- tetragonal Ni2Nb8SiSb [P422]: PET-OMat-S (machine-learned potential) G_VRH 71.58 GPa, VRH-averaged elastic modulus E 188.6 GPa, elastic stiffness constant C11 253.2 GPa, elastic stiffness constant C12 135.8 GPa, elastic stiffness constant C13 130.7 GPa, elastic stiffness constant C33 248.4 GPa